| formula | method | minimum interfacial distance [Å] | interface dipole Δ [eV] |
|---|---|---|---|
| Au (111) (Fm-3m)/ErNiSb (110) (F-43m) stack | r²SCAN+rVV10 | 2.62 | 1.49 |
| Fm-3m Au(111) on Pnma ThS2(001) | r²SCAN+rVV10 | 2.50 | 0.835 |
| Al (111) (Fm-3m)/B4C (010) (Cm) stack | r²SCAN+rVV10 | 1.99 | 0.0119 |
| Fm-3m Fe3Al(111) on R-3m NiBr2(0001) | r²SCAN+rVV10 | 2.52 | -1.09 |
| Au (111) (Fm-3m)/BaCu2O2 (100) (I41/amd) stack | r²SCAN+rVV10 | 2.53 | 1.65 |
| P-3m1 PtSe2(0001) on R-3c Al2O3(0001) | r²SCAN+rVV10 | 2.75 | -0.418 |
| HoTe (100) (Fm-3m)/GeTe (11-20) (R3m) stack | r²SCAN+rVV10 | 2.85 | -1.00 |
| Ti2AlC (0001) (P63/mmc)/MgGeAs2 (100) (I-42d) stack | r²SCAN+rVV10 | 2.48 | 0.824 |